Simulation summary

Formula, Symmetry, Case, Functional, Substitution energy [eV]
Al3Ga2N5, No. 44, "Ge_Ga, 1-in-10 replacement", hybrid DFT (HSE06), 2.85
Nb5Si4, No. 193, "As_Si (8-fold site), 1-in-16 replacement", DFT (r2SCAN), 0.55